Simulation summary

| formula | method | remark | result |
|---|---|---|---|
| PdSi on Si(110), with segregated W | r2SCAN | - | interfacial energy γ 1.12 J/m² |
| Aea2 Si2CN4(100) with an I-42m Cu2ZnSiTe4(110) overlayer | r2SCAN+rVV10 | - | interfacial work of separation 0.45 J/m²; shortest film–substrate distance 1.92 angstrom; interface dipole potential step ΔV -0.15 eV |
| P42/mnm RuO2(100) on F-43m TmNiSb(110) | r2SCAN+rVV10 | this method failed a lab check: work of separation | interfacial work of separation 3.12 J/m² |
| Pna21 CdP2(010) on I41/amd TbVO4(110) | r2SCAN+rVV10 | - | interfacial work of separation 0.38 J/m²; shortest film–substrate distance 2.23 angstrom; interface dipole potential step ΔV -0.77 eV |
| P-421m AgYTe2(100) with a Cmcm CaPtO3(010) overlayer | r2SCAN+rVV10 | - | interfacial work of separation 2.98 J/m²; shortest film–substrate distance 2.05 angstrom; interface dipole potential step ΔV 1.63 eV |
| K0.5Na0.5NbO3/La0.5Bi0.5Al0.75In0.25O3 on SrTiO3(001) | a dielectric-dependent hybrid + SOC | this method failed a lab check: barrier for electrons | conduction band offset (La0.5Bi0.5Al0.75In0.25O3 relative to K0.5Na0.5NbO3) 1.554 eV |
| Ca/O-terminated diamond(100) interface | r2SCAN with HSE06 band edges | this method failed its lab check | electron Schottky barrier 4.34 eV; hole Schottky barrier 0.96 eV |
| Hg0.375Cd0.625S0.0625Se0.9375/CdS interface, coherently strained to (110)-oriented ZnTe | HSE06 + SOC | - | conduction band offset (CdS relative to Hg0.375Cd0.625S0.0625Se0.9375) 0.410 eV; valence band offset (Hg0.375Cd0.625S0.0625Se0.9375 relative to CdS) 0.624 eV; computed Eg(Hg0.375Cd0.625S0.0625Se0.9375) 0.737 eV; computed Eg(CdS) 1.770 eV |
| P4132 Ta3Al2C(100)/Aea2 Si2CN4(100) stack | r2SCAN+rVV10 with HSE06 band edges | this method failed a lab check: a barrier's change between two metals on one substrate | electron Schottky barrier 2.77 eV; hole Schottky barrier 3.00 eV |
| Ga0.4375In0.5625P/Ga0.75In0.25P interface, coherently strained to (001)-oriented GaAs | HSE06 + SOC | - | conduction band offset (Ga0.75In0.25P relative to Ga0.4375In0.5625P) 0.140 eV; valence band offset (Ga0.4375In0.5625P relative to Ga0.75In0.25P) -0.056 eV; computed Eg(In0.5625Ga0.4375P) 1.835 eV; computed Eg(In0.25Ga0.75P) 1.919 eV |
| Nb2Se3/GaN(10-10) interface | r2SCAN | - | interfacial energy γ 2.31 J/m² |
| P4/nmm CaHCl(001) with a Pm-3m YPt3(100) overlayer | r2SCAN+rVV10 | this method failed a lab check: work of separation | interfacial work of separation 0.61 J/m² |